DFT results

Calculations on a (0 0 1)-oriented surface of orthorhombic intermetallic FeNi2 (No. 63) (d_slab = 5.2 Å) with HISS (remark: doubtful: the cells may be in different spin or electronic states, so their differences needn't come from the stated change) yield a work function φ of 4.05 eV. With r²SCAN+SOC, we obtain for Pb substituting for Al in Ba3AlO5 (I4/mcm) (1 in 8) a density of states within about 0.4 eV of the Fermi energy of 0.757 states/eV per atom.